We ran MACE-MPA-0 (machine-learned potential) on Cs2CdGeO4 (I-4) and found that its Hill-averaged shear modulus G_H is 14.26 GPa, its polycrystalline Young's modulus (Hill) is 38.57 GPa, its elastic stiffness coefficient c11 is 87.93 GPa, its elastic stiffness coefficient c12 is 24.80 GPa, its elastic stiffness coefficient c13 is 37.55 GPa and its elastic stiffness coefficient c33 is 41.76 GPa. We ran SevenNet-0 (machine-learned potential) on Co8Pd3 (C2/m) and found that its Hill-averaged shear modulus G_H is 39.14 GPa, its polycrystalline Young's modulus (Hill) is 109.1 GPa, its Poisson's ratio (Voigt–Reuss–Hill average) is 0.394, its isotropic aggregate V_P is 4.805 km/s, its transverse acoustic velocity v_T in polycrystalline form is 2.009 km/s and its θ_D from elastic constants is 293.0 K. When Cu7Sn3 (C2/m) is calculated with MACE-MPA-0 (machine-learned potential), the Hill-averaged shear modulus G_H is 19.42 GPa, the polycrystalline Young's modulus (Hill) is 54.69 GPa, the Poisson's ratio (Voigt–Reuss–Hill average) is 0.408, the isotropic aggregate V_P is 3.791 km/s, the transverse acoustic velocity v_T in polycrystalline form is 1.492 km/s and the θ_D from elastic constants is 203.0 K. We ran PET-MAD-S 1.6+D3(BJ) (machine-learned potential) on RbAuC2 (P4/mmm) and found that its Hill-averaged shear modulus G_H is 16.70 GPa, its polycrystalline Young's modulus (Hill) is 43.65 GPa, its elastic stiffness coefficient c11 is 28.57 GPa, its elastic stiffness coefficient c12 is 17.91 GPa, its elastic stiffness coefficient c13 is -0.48 GPa and its elastic stiffness coefficient c33 is 391.4 GPa.